First-principles data

Compound	Case	Functional	Remark	Core-level C 1s binding-energy shift (relative to C bonded to H, O and 2 C in gaseous VO(OiPr)3) [eV]
hydroxylated α-cristobalite SiO2(101) (single silanols, 4.9 OH/nm²)	C atom (in C6H14O3V; bonded to H, O and 2 C; one of 2 alike) of the adsorbed product of the step O-H* + VO(OiPr)3 → O-VO(OiPr)2* + iPrOH, coverage 0.61 per nm²	HSE06 ΔSCF on r²SCAN+rVV10 geometries	not checked against measurements; the product may have lower forms	0.23